HfTi₂N₃ [#139]
functional: DFT-r2SCAN
near-Fermi-level density of states (DOS, window half-width ≈ 0.2 eV): 0.358 states/eV per atom
modulus of rigidity (Hill average): 180.7 GPa
Young's modulus (Voigt–Reuss–Hill average): 445.5 GPa
elastic constant C11: 538.9 GPa
elastic constant C12: 202.8 GPa
elastic constant C13: 120.8 GPa

Ti₂In [#139]
functional: DFT-PBEsol
near-Fermi-level density of states (DOS, window half-width ≈ 0.2 eV): 1.133 states/eV per atom
mean carrier speed at the Fermi energy: 2.538 10⁵ m/s
elastic constant C11: 211.2 GPa
elastic constant C12: 23.45 GPa
elastic constant C13: 80.59 GPa
elastic constant C33: 168.1 GPa